Calculated properties

Q: What does PBEsol give for PdFe3Mn2(010) surface (C2/m, monoclinic) (5.3 Å thin film) (remark: doubtful)?
A: The surface formation energy is 2.85 J/m2.

Task: estimate the r2SCAN+SOC result for AlAgLa4(101) surface (P4/mmm, tetragonal) (10.9 Å thin film).
Answer: surface formation energy 0.91 J/m2